Calculated properties

r2SCAN+rVV10 gives the reaction B-O + H2O → B-OH + H-O of one molecule with one B-O bond in borophosphosilicate glass with three B and two P to 14 Si (modelled as Si28B6P4O75) (at one 1.36 Å bond picked for a low product, with the attacked B bonded to 3 O, and the leaving O to 1 B and 1 Si at an angle of 149° to the bond, in the product) (remark: the glass is a bond-switching model; other bonds change too) a distance from the attacked B to the leaving O of 3.33 Å, a distance from the attacked B to the molecule's O of 1.35 Å, a distance from the molecule's O to the transferred H of 4.10 Å and a distance from the leaving O to the transferred H of 0.98 Å.